| Formula | Space group | System | Functional | Remark | Result |
|---|---|---|---|---|---|
| Ta4W | - | (100) thin film, ~7 Å slab cut parallel to {210} of the cubic parent structure, with Nb occupying the outermost Ta sites | r2SCAN | - | density of states N(E) averaged over approximately EF ± 0.2 eV 0.927 states/eV per atom |
| Sr2Pd2Bi3 | - | (100) thin film, ~11 Å thick, indexed on the ordered crystal's axes, outermost Bi replaced by P | HSE06 | doubtful | density of states N(E) averaged over approximately EF ± 0.2 eV 0.192 states/eV per atom |
| RuCuAl4 (101) surface | P4/nbm | d_slab = 11.7 Å | HSE06 | - | density of states N(E) averaged over approximately EF ± 0.2 eV 0.327 states/eV per atom |
| MgCuP (10-10) surface | P-62m | d_slab = 5.4 Å | PBEsol | doubtful | density of states N(E) averaged over approximately EF ± 0.2 eV 0.325 states/eV per atom |
| La6RhCo2 (11-20) surface | P-31m | d_slab = 13.9 Å | rMS-RPBEl | - | density of states N(E) averaged over approximately EF ± 0.2 eV 0.996 states/eV per atom |
| TiTa6Nb2 | P-3m1 | (10-10) surface, 8.0 Å film | rev-vdW-DF2 | - | density of states N(E) averaged over approximately EF ± 0.2 eV 1.420 states/eV per atom |
| Ti3TaC2N2 (11-20) surface | R-3m | d_slab = 4.6 Å | HSE06 | - | density of states N(E) averaged over approximately EF ± 0.2 eV 0.297 states/eV per atom |
| TiNb2Ru3 (110) surface | P4/mmm | d_slab = 6.4 Å | r2SCAN | - | density of states N(E) averaged over approximately EF ± 0.2 eV 0.757 states/eV per atom |
| TiPt2Cu (100) surface | I4/mmm | d_slab = 5.8 Å | r2SCAN | - | density of states N(E) averaged over approximately EF ± 0.2 eV 1.148 states/eV per atom |
| C54 TiGe2 | Fddd | (001) surface, 8.7 Å film | PBEsol | - | density of states N(E) averaged over approximately EF ± 0.2 eV 0.931 states/eV per atom |
| Ti2CoIn (110) surface | C2/m | d_slab = 9.0 Å | r2SCAN | - | density of states N(E) averaged over approximately EF ± 0.2 eV 0.736 states/eV per atom |
| TaAu5 | - | (10-10) thin film, film thickness ca. 13 Å, Miller–Bravais indices {11-20} in the hexagonal parent, Pd substitution at the outermost Au positions | HSE06 | - | density of states N(E) averaged over approximately EF ± 0.2 eV 0.334 states/eV per atom |
| IrRhCoCu | P3m1 | - | optB88-vdW | - | density of states N(E) averaged over approximately EF ± 0.2 eV 1.007 states/eV per atom; average electron speed at the Fermi level 3.399 10⁵ m/s; spin polarization ratio near the Fermi energy 14.67 %; maximum site-projected spin moment 1.760 μB |
| NbIr | - | (001) thin film, about 10 Å thick, with vanadium in place of the outermost niobium | r2SCAN | - | density of states N(E) averaged over approximately EF ± 0.2 eV 0.931 states/eV per atom |
| Ag3Zn3Ga2 (010) surface | C2/m | d_slab = 6.8 Å | LDA | - | density of states N(E) averaged over approximately EF ± 0.2 eV 0.260 states/eV per atom |
| Ca2Pd3 (101) surface | P4/mbm | d_slab = 10.7 Å | MS-PBEl | - | density of states N(E) averaged over approximately EF ± 0.2 eV 0.367 states/eV per atom |